TiSi2C3 in Cm by DD-r2SCANH -> calculated largest eigenvalue gap in the neighborhood of the Fermi level 2.387 eV, calculated gap between the highest occupied and lowest unoccupied levels 2.387 eV
In4Pd11FeMg12 in No. 12 by SOGGA -> density of states N(E) averaged over approximately EF ± 0.4 eV 0.439 states/eV per atom, spin polarization near the Fermi level -18.79 %, maximum local spin moment 2.190 μB
MnFrSb in No. 129, P_Sb, 1 out of 8 by r2SCAN+rVV10 -> total magnetic moment per cell 0.000 μB, maximum local spin moment 4.369 μB
Al2NiRh in No. 123, Ge_Al (site 1 of 2), 1 out of 12 by WC -> density of states N(E) averaged over approximately EF ± 0.4 eV 0.498 states/eV per atom
Sn3ZnPt4Ca2 in No. 115 by rev-vdW-DF2 -> density of states N(E) averaged over approximately EF ± 0.4 eV 0.521 states/eV per atom
Ir2Nb in No. 2 by OFR2 -> density of states N(E) averaged over approximately EF ± 0.4 eV 0.705 states/eV per atom
BiGaSr in No. 62, (110) facet, 8.4 Å slab by vdW-DF3-opt1 -> work function φ 3.60 eV
GaNi2AgF8 in No. 65, (100) facet, 10.0 Å slab by WC (remark: doubtful: it includes the strain energy of another functional's geometry) -> surface energy σ 0.56 J m⁻²
BaZn2AlSn in I4mm, Ga substituting for Al, 1 in 5 by hybrid DFT (HSE06) -> density of states N(E) averaged over approximately EF ± 0.4 eV 0.284 states/eV per atom
Cd2SPo in No. 122 by hybrid DFT (HSE06) -> calculated minimum direct band gap 0.757 eV
LaLiGe2 in No. 62, neutral Vac_Li, simulation box of 32 atoms by r2SCAN+rVV10+SOC -> density of states N(E) averaged over approximately EF ± 0.4 eV 0.249 states/eV per atom
V3Te2 in No. 139, neutral Va_V (9-fold site), simulation box of 25 atoms by SOGGA -> density of states N(E) averaged over approximately EF ± 0.4 eV 0.802 states/eV per atom
AgCu3Sc4O8 in No. 166 by DFT (PBEsol) -> V/N 12.8 Å³/atom
Zn4Pd2Ba3 in No. 12 by HSE12s -> density of states N(E) averaged over approximately EF ± 0.4 eV 0.556 states/eV per atom
Ru4Pt in P63/mmc, (10-10) surface, 9.4 Å film by hybrid DFT (HSE06) -> work function φ 4.95 eV
B1 TiC, Co_Ti, 1 out of 16 by hybrid DFT (HSE06) -> substitutional energy 4.82 eV